| crystal | symmetry | method | r²SCAN bandgap excluding SOC [eV] |
|---|---|---|---|
| GeAsP | No. 5 | r²SCAN | 1.71 |
| Ca2MgP2 | Cmc21 | r²SCAN | 1.76 |
| CsRbSiTe2Se | C2/m | r²SCAN | 1.90 |
| La8GaAl7O24 | No. 221 | r²SCAN | 4.00 |
| magnesium selenate | No. 64 | r²SCAN | 3.96 |
| CsSbTeO6 | No. 74 | r²SCAN | 1.61 |
| C10H13BiCl2O2 | P-1 | r²SCAN | 3.71 |
| SrB2Se6 | Cmc21 | r²SCAN | 2.04 |